Computed values

r²SCAN ΔSCF on r²SCAN+rVV10 geometries run on α-cristobalite SiO2(101) surface with 2.4 OSi(CH3)3 and 2.4 OH groups per nm², N atom (in a molecule with no bond to the surface; bonded to 2 C and Hf; one of 3 alike) of intact adsorbed HfCp(NMe2)3, coverage = 0.61/nm2 (remark: not checked against measurements; one of several forms of this termination) finished: N 1s binding-energy shift relative to gas-phase HfCp(NMe2)3 (N bonded to 2 C and Hf), averaged over 3 atoms of this kind = -0.77 eV, initial-state part of the N 1s shift relative to N bonded to 2 C and Hf in gaseous HfCp(NMe2)3, a mean over 3 such atoms = -0.17 eV, final-state component of the N 1s XPS shift relative to N with 2 C and Hf neighbors in gaseous cyclopentadienyltris(dimethylamido)hafnium, a mean over 3 such atoms = -0.60 eV
HSE06 ΔSCF on r²SCAN+rVV10 geometries run on pristine AlN(10-10), surface N atom (bonded to 3 Al, and to Hf of the adsorbate; 0.1 Å above the adsorbate-free surface's top heavy atom) beside adsorbed HfCp(NMe2)3 (with a ligand detached from its metal), coverage = 0.59/nm2 (remark: its lab check passed, but had no case like this; partly dissociated, with a bond stretched by over 18%; at best metastable, as a reacted form is lower) finished: XPS chemical shift of N 1s from the substrate component = -0.30 eV
HSE06 ΔSCF on r²SCAN+rVV10 geometries run on bare m-HfO2(001) surface, N atom (in C10H30N5Ta; bonded to 2 C and Ta, and to Hf of the surface; N-C 1.48 Å, N-Ta 2.70 Å, N-surface Hf 2.25 Å) of reacted Ta(NMe2)5 (split into C8H24N4Ta (on Hf and O) and C2H6N (on Hf)), coverage = 0.95/nm2 (remark: not checked against measurements; the surface is metastable, as it has a lower form; includes a rearrangement of the slab; other products may be lower) finished: N 1s core-level shift vs. N bonded to 2 C and Ta in gas-phase Ta(NMe2)5, averaged over 5 such atoms = 0.03 eV